Simulation summary

| Compound | Case | Theory | Result |
|---|---|---|---|
| m-HfO2 | Al on the Hf site adjacent to Sn on the Hf site | DFT (r2SCAN) | metastable transition level above valence band (-1/-2) 3.93 eV; metastable transition level above valence band (-2/-3) 3.55 eV |
| baddeleyite (ZrO2) | Ga on the Zr site adjacent to Sr on the Zr site | hybrid DFT (HSE06) | metastable transition level above valence band (-2/-3) 1.79 eV; metastable transition level below conduction band (-2/-3) 3.42 eV |